Crystal, Symmetry, Functional, Remark, Alloy formation enthalpy from the Cm parent compounds GaAl₃B₂N₆ and GaSc₃B₂N₆ [meV/atom]
GaSc₂AlB₂N₆, #8, PET-OMAD-S+D3(BJ) (machine-learned potential), doubtful: the cell and its end members may not have kept one structure, 14.40
GaScAl₂B₂N₆, #8, PET-OMAD-S+D3(BJ) (machine-learned potential), doubtful: the cell and its end members may not have kept one structure, 28.93